| crystal | symmetry | system | functional | remark | result |
|---|---|---|---|---|---|
| Mg2Pt2Sn | Immm, no. 71 | - | r2SCAN | - | Fermi-level DOS including spin-orbit effects 0.35 per eV per atom |
| Ta2FeRh | P4/mmm | - | r2SCAN | - | theoretical electronic band gap Eg with SOC included 0.00 eV |
| CsHgScBr6 | P312, no. 149 | - | r2SCAN+rVV10 | - | number of 5p electrons per cesium atom in filled states 6.0; centre of gravity of the occupied Cs 5p states with respect to the top of the valence band -6.74 eV; number of 5d electrons per mercury atom in filled states 10; centre of gravity of the occupied Hg 5d states with respect to the top of the valence band -5.36 eV; number of 3d electrons per scandium atom in filled states 1.5; number of 4p electrons per bromine atom in filled states 5.5 |
| Mg4In4Ga | I4/mmm, no. 139 | - | r2SCAN | - | reflectivity (450 nm) 89 %; reflectivity (550 nm) 88 %; reflectivity (633 nm) 88 %; reflectivity (650 nm) 88 % |
| ZrTiSbAs | P-3m1, no. 164 | antimony-121 Mössbauer spectra | r2SCAN | - | δ(Sb) relative to InSb 1.21 mm/s; signed quadrupole coupling constant (QCC) of Sb 2.07 mm/s; Vzz(Sb) -4.71 ×10²¹ V/m²; electric field gradient asymmetry η at the antimony nucleus 0.00 |
| Ta5Ru | C2/m | - | r2SCAN | - | volume 17.1 Å3/atom |
| AgTeSe4 | P2/c, no. 13 | - | r2SCAN+rVV10 | - | Ag 4d projected DOS at the Fermi level (states/eV per Ag atom) 0.14; Te 5s projected DOS at the Fermi level (states/eV per Te atom) 0.032; Te 5p projected DOS at the Fermi level (states/eV per Te atom) 0.45; Se 4p projected DOS at the Fermi level (states/eV per Se atom) 0.35 |
| Cu2OI | I-42d, no. 122 | - | r2SCAN | - | magnetic polarization J 0.16 T; spin polarization at the Fermi level -100 % |
| Rh4Al | I4/m, no. 87 | - | r2SCAN | - | theoretical VBM–CBM gap 0.00 eV |
| FeCo2AuN | P4/mmm, no. 123 | - | r2SCAN | - | number of 3d electrons per iron atom in filled states 6.5; DOS-weighted average of E − EF over occupied Fe 3d states -3.47 eV; number of 3d electrons per cobalt atom in filled states 7.7; DOS-weighted average of E − EF over occupied Co 3d states -2.51 eV; number of 5d electrons per gold atom in filled states 9.7; DOS-weighted average of E − EF over occupied Au 5d states -5.26 eV |
| Ti5VMn6 | Immm | - | r2SCAN | - | average Bader volume of Ti 10.5 Å^3; average Bader volume of V 11.8 Å^3; average Bader volume of Mn 16.7 Å^3 |
| NaPuAs2O7 | P1, no. 1 | - | r2SCAN | - | me* (DOS) 15 mₑ; effective DOS Nc (T = 300 K) 1.4e+21 per cm³; CB1–CB2 separation within the CBM spin channel 0.05 eV; hole mass 14 mₑ; mdh* 14 mₑ; effective valence band density of states (300 K) 1.3e+21 per cm³ |
| Rh4In3Sn | I4/mmm, no. 139 | - | r2SCAN | metallic, and in good metals electrons carry most of the heat | ratio of bulk modulus to shear modulus 2.72; longitudinal sound velocity 4.80 km/s; transverse sound velocity 2.39 km/s; mean sound speed 2.68 km/s; θD 313 K; minimum phonon thermal conductivity 0.82 W m-1 K-1 |
| LaMg2Au2Zn2 | R-3m | - | r2SCAN | - | CIELAB lightness 78; redness (a*) 2; CIELAB b* (+ yellow, − blue) 5; CIE 1976 a,b chroma 6 |
| Sc6In2N | Fm-3m, no. 225 | - | r2SCAN | - | electronic density of states at the Fermi level N(EF) 0.82 per eV per atom |
| PdV2Se6 | C2/m, no. 12 | - | r2SCAN+rVV10 | - | ε′(633 nm) 11; Im(ε) at 633 nm 14 |